Crystal; Space group; System; measured; Theory; Remark; Result
Rb2ZnO2; Ibam; (112) surface; -; r²SCAN+rVV10; -; E_surf 0.57 J/m²
Ba2TmCu3O6; P4/mmm; -; -; r²SCAN; 4f moments left out; "maximum atomic magnetic moment μ_max 0.49 μB; magnetic polarization J 0.00 T; magnetic energy difference ΔE = E_other − EFM (lowest-energy other order) -62 meV per magnetic atom"
cubic Mg2RuH6; Fm-3m; -; -; r²SCAN+rVV10; -; K0 83 GPa
tetragonal KNi8Be4P3; P4/mmm; -; -; r²SCAN; -; "density 5.42 g/cm3; decomposition energy (negative if stable) 64 meV/atom; cohesion energy 4.42 eV per atom; density of states at the Fermi energy 0.39 per eV per atom"
tetragonal PbCd14Te16; P-42m; -; -; r²SCAN+rVV10; -; volume per atom 35.0 Å3/atom
MgSb8; R-3; -; -; r²SCAN+rVV10; -; E_f 0.01 eV per atom
monoclinic ordered Hf0.5Zr0.5O2; P2_1/c; -; -; HSE06; -; calculated smallest direct band-gap energy Eg,dir 5.73 eV
10H-SiC; P3m1; -; SiC (3C, F-43m): formation enthalpy -62.7 kJ/mol (298 K); HSE06+D3; -; E_f -0.35 eV per atom
orthorhombic HoErOsB6; Pbam; -; -; r²SCAN+rVV10; -; "shear modulus μ 212 GPa; Young modulus 485 GPa"
orthorhombic TiSiO2F4; Cmme; -; -; HSE06; -; calculated Eg 3.97 eV
face-centered cubic Ni; -; (111)-oriented surface, slab: large; -; the study of adsorption in BEEF-vdW (on RPBE's structures); -; "σ_BEEF-vdW(ΔE_ads(C)) 0.32 eV; BEEF-vdW ensemble standard deviation of the CH3 adsorption energy 0.17 eV; σ_BEEF-vdW(ΔE_ads(C) − ΔE_ads(CH3)) 0.23 eV"
rhombohedral PtZr4C2Cl3; R-3m; -; -; r²SCAN; -; E_f -1.39 eV per atom
monoclinic HfZrN2IBr; P2; -; -; r²SCAN; -; K0 29 GPa
orthorhombic Ba5SiB2N6; Imm2; neutral missing barium atom, Ba-rich; -; r²SCAN+rVV10; -; formation energy 2.37 eV
orthorhombic CuGa3P2S2; Pmc2_1; carriers: holes; -; HSE06 with spin-orbit coupling where it matters, averaged at 300 K, over all directions; -; direction-averaged hole mass from HSE06 0.92 m0
hexagonal Ti6N5; P6_3/mcm; (10-12)-oriented surface; -; r²SCAN; -; vacuum work function 3.30 eV
tetragonal LiMg4Cd2AlTe8; I-4m2; substitutional antimony on the tellurium site; -; the study of a defect (r²SCAN+rVV10, along one configuration coordinate); -; "acceptor emission bandwidth at RT 0.33 eV; total Huang-Rhys (HR) factor of the defect centre 13.8"
rhombohedral NaHoSe2; R-3m; -; -; r²SCAN; -; r2SCAN high-frequency relative permittivity 5.47
orthorhombic Fe(NO3)2; Pbca; -; -; r²SCAN+U+rVV10; -; "shear modulus μ 11 GPa; Young modulus 30 GPa"
Ti25N26; R-3m; (0001) surface; -; r²SCAN; on (0001), O next to Ti, H to N and Ti; "dissociative adsorption barrier of gas-phase H2O (r2SCAN) 0.06 eV; activation barrier Ea for H2O(ads) dissociation calculated with the r2SCAN functional 0.19 eV; ETS for H2O dissociation in r2SCAN 0.06 eV"
tetragonal Zr2RuPd2Pb2; I4/mmm; -; -; r²SCAN; -; net magnetization 0.00 μ_B/atom
monoclinic SnNb2AsO7F; Pc; (100)-oriented surface; -; r²SCAN+rVV10; -; E_surf 0.26 J/m²
monoclinic Sc2SiO5; P2_1/c; -; -; r²SCAN; -; volume per atom 11.1 Å3/atom
rhombohedral Sr4SnO6; R-3c; -; -; r²SCAN; -; net magnetization 0.00 μ_B/atom
type-II clathrate Si; Fd-3m; -; -; r²SCAN; -; E_f 0.08 eV per atom
orthorhombic ScSn; Cmcm; (010)-oriented surface; -; r²SCAN; -; adsorption energy of the undissociated H2 molecule with the r²SCAN meta-GGA -0.25 eV
tetragonal Cu4CdFeIn2Te8; P-4; -; -; r²SCAN; the magnetic order is undecided; "maximum atomic magnetic moment μ_max 3.49 μB; magnetic polarization J 0.10 T; magnitude of the spin polarization at the Fermi level 65 %; magnetic energy difference ΔE = E_other − EFM (lowest-energy other order) 4 meV per magnetic atom"
cubic Sc6Ti21C26; Fm-3m; -; -; r²SCAN; -; "density 4.60 g/cm3; decomposition energy (negative if stable) 56 meV/atom; cohesion energy 6.90 eV per atom; density of states at the Fermi energy 0.19 per eV per atom"
orthorhombic MgNiIn2; Cmcm; -; -; r²SCAN; -; "density 6.78 g/cm3; decomposition energy (negative if stable) 16 meV/atom; cohesion energy 2.97 eV per atom; density of states at the Fermi energy 0.34 per eV per atom"
cubic Ni20Sn2GeB6; Fm-3m; -; -; r²SCAN; -; E_f -0.27 eV per atom
MoIrSi; Pnma; -; -; r²SCAN; -; "density 12.35 g/cm3; decomposition energy (negative if stable) -35 meV/atom; cohesion energy 6.37 eV per atom; density of states at the Fermi energy 0.27 per eV per atom"
HfMo2O8; P213; -; -; HSE06; -; calculated smallest direct band-gap energy Eg,dir 5.09 eV